| Formula | Case | Method | Remark | Result |
|---|---|---|---|---|
| clean GaN(10-10) | ordered monolayer of the thiol C10H5F17S (R-SH → RS* + H*, R = 1H,1H,2H,2H-perfluorodecyl, H* on a surface anion) | optB88-vdW on rev-vdW-DF2 geometries | this kind of calculation missed its lab check | grafting density σ with minimum energy per molecule (σ = 2.03, 2.43 or 3.04) 2.03 molecules/nm² |
| H-terminated Ge(111) (one H per surface Ge atom) | ordered monolayer of the alkene C20H40 (Ge-H* + R-CH=CH2 → Ge-CH2CH2R*, R = octadecyl) | optB88-vdW on rev-vdW-DF2 geometries | this kind of calculation missed its lab check | packing density with the lower energy per molecule (3.61 vs. 4.81) 4.81 molecules/nm² |
| clean platinum (111) surface | ordered monolayer of the alkyne C12H5F17 (R-C≡CH → RCC* + ½ H2, R = 1H,1H,2H,2H-perfluorodecyl) | r2SCAN+rVV10 on rev-vdW-DF2 geometries | this kind of calculation missed its lab check | grafting density σ with minimum energy per molecule (σ = 2.5, 3 or 3.75) 3.00 molecules/nm² |
| adsorbate-free rutile-type GeO2(110) | ordered monolayer of the carboxylic acid C9H18O2 (R-COOH → RCOO* + H*, R = octyl, H* on a surface anion) | optB88-vdW on rev-vdW-DF2 geometries | this kind of calculation missed its lab check; sensitive to the slab's thickness; at one density or more, protons moved, so the layer isn't quite the equation's product | grafting density σ with minimum energy per molecule (σ = 2.8, 3.74 or 4.2) 3.74 molecules/nm² |